Simulation summary

Task: estimate the hybrid DFT (HSE06) result for LuBO₃ in #62.
Answer: calculated least direct gap 6.72 eV

Task: estimate the DFT (r2SCAN) result for TaLi₂NaO₄ in #31.
Answer: calculated band gap 5.35 eV

Q: What does an optimally tuned hybrid with spin-orbit coupling give for In₂MgSe₄ in #111?
A: The calculated band gap is 2.44 eV.

Task: estimate the PBE+D3 result for S₄O₅F₈ in #1.
Answer: formation energy -1.49 eV/atom

Q: What does r2SCAN+U give for Mn2ReTcO6 in R3?
A: The largest atomic moment is 4.12 μB, the magnetisation is 0.00 T and the lead of parallel spins over the best other order is -22 meV per magnetic atom.

Q: What does DFT-PBE give for NiB in #141?
A: The formation energy is -0.23 eV/atom.
Experiment gives NiB (orthorhombic, Cmcm) a formation enthalpy of -46.4 kJ/mol (298 K).

Task: estimate the DFT (r2SCAN) result for Ti2NbC in P63/mmc.
Answer: net magnetic moment 0.00 μB/atom

Q: What does DFT (r2SCAN) give for InTlCs₂F₆ in #12?
A: The net magnetic moment is 0.00 μB/atom.

Task: estimate the DFT-PBE result for Be₄IrCo₃ in #65.
Answer: formation energy -0.36 eV/atom

Task: estimate the DFT (r2SCAN) result for Co₃MnNdB in #191 (remark: 4f moments left out).
Answer: largest atomic moment 3.49 μB, magnetisation 0.00 T, size of the spin polarisation at Fermi level 0.0 % and lead of parallel spins over the best other order -14 meV per magnetic atom

Task: estimate the r2SCAN+U result for LiSrLaFeO6 in Cm.
Answer: density 5.65 g/cm³

Q: What does PET-MAD scaled to r2SCAN, in a cluster expansion on structures that the potential relaxed and DFT didn't give for YRhPtSnSi in P4/nmm (pair: Pt Rh)?
A: The disordering temperature by a learned potential's cluster expansion, scaled to DFT is 2611 K, the share of antisites at 1000 K by a learned potential's cluster expansion, scaled to DFT is 2.7 % and the ordering energy by a learned potential's cluster expansion, scaled to DFT is 61 meV per atom.

Q: What does DFT-PBE give for Sr₅I₂O₁₂ in #1 (spin polarization neglected)?
A: The density is 4.84 g/cm³ and the cohesive energy is 4.36 eV/atom.

Task: estimate the DFT-PBE result for CrMn₂Si in #225.
Answer: shear modulus 117 GPa and Young's modulus 306 GPa

Q: What does DD-r2SCANH with spin-orbit coupling give for Zn₂P₂Se₆ in #148?
A: The calculated band gap is 2.45 eV.

Task: estimate the r2SCAN+U result for InMn₃O₅ in #160.
Answer: net magnetic moment 0.00 μB/atom